First-principles data

1. BaAl2Se4 (space group Cccm): r²SCAN+rVV10 shifted to the HSE06 gap index of refraction along a at a wavelength of 589 nm 2.35, refractive index nb at 589 nm 2.27, refractive index at 589 nm for light polarized along c 2.28
2. tetragonal BaZnCm2O5 (space group I4/mcm): r²SCAN shifted to the HSE06 gap RI at 589 nm (polarization ⊥ c) 2.17, refractive index at 589 nm for light polarized along c 2.14
3. trigonal La2PbAt2 (space group P-3m1): r²SCAN+rVV10 shifted to the HSE06 gap RI at 589 nm (polarization ⊥ c) 2.17, refractive index at 589 nm for light polarized along c 3.22
4. triclinic Cu2U3O8(CO3)2(OH)2·4H2O (space group P-1): r²SCAN+rVV10 shifted to the HSE06 gap refractive index for 589 nm light polarised at an angle of 42° to the a-axis 1.79, 589 nm refractive index for polarization 12° off the c-axis 1.80, 589 nm refractive index along an indicatrix axis inclined at 44° to b 1.87
5. As2Te3O11 (space group P-1): r²SCAN+rVV10 shifted to the HSE06 gap 589 nm refractive index along an indicatrix axis inclined at 51° to b 1.90, 589 nm refractive index for polarization 39° off the c-axis 2.12, refractive index for 589 nm light polarised at an angle of 21° to the a-axis 2.13
6. monoclinic C17H14ClN3O4 (space group C2/c): r²SCAN+rVV10 shifted to the HSE06 gap refractive index at 589 nm for light polarized along c 1.56, refractive index nb at 589 nm 1.98, index of refraction for 589 nm light polarized perpendicular to the bc-plane 2.15
7. tetragonal KAg2AsO4 (space group I-42m): r²SCAN shifted to the HSE06 gap RI at 589 nm (polarization ⊥ c) 1.95, refractive index at 589 nm for light polarized along c 1.91
8. monoclinic SrNiN3 (space group C2/m): r²SCAN shifted to the HSE06 gap refractive index nb at 589 nm 2.34, refractive index for 589 nm light polarised at an angle of 3° to the a-axis 3.03, refractive index n for 589 nm light polarised almost normal to the a–b plane 4.16
9. Sr3MgRu2O9 (space group P21/c): r²SCAN shifted to the HSE06 gap refractive index nb at 589 nm 2.64, RI (λ = 589 nm, ⊥ ab plane) 2.64, index of refraction along a at a wavelength of 589 nm 2.72
10. Mg3MoO6 (space group R3): r²SCAN shifted to the HSE06 gap RI at 589 nm (polarization ⊥ c) 2.21, refractive index at 589 nm for light polarized along c 2.18
11. rhombohedral Rb2KAu3As2 (space group R-3m): r²SCAN+rVV10 shifted to the HSE06 gap RI at 589 nm (polarization ⊥ c) 3.80, refractive index at 589 nm for light polarized along c 3.14
12. orthorhombic SnCO3 (space group Pnma): r²SCAN shifted to the HSE06 gap index of refraction along a at a wavelength of 589 nm 1.92, refractive index nb at 589 nm 2.06, refractive index at 589 nm for light polarized along c 2.10